formula & system & functional & remark & axial component (A∥ − A_iso)/2 of the ¹⁹⁵Pt hyperfine tensor [MHz] \\
\hline
elemental silicon-I & platinum–bismuth defect pair (Pt_{Si}–Bi_{Si}), charge 0, spin 1/2, about Cs symmetry, nucleus: Pt with 3 Si at 2.31 to 2.33 Å and 1 Bi at 2.65 Å, part of the defect and with the most spin & DD-PBE0 on HSE06 geometries & transition-metal guests' couplings missed their lab check; the ground state is unsure; the orbital term is left out, and may be large & 124 \\